{"compound": "rocksalt PbSe", "space_group": "Fm-3m", "system": "under uniaxial strain of -2.4% in the [111] direction", "method": "PET-OMAD-S (machine-learned potential)", "energy relative to the unstrained cell [meV/atom]": 1.395, "uniaxial stress, positive in tension [GPa]": -0.637}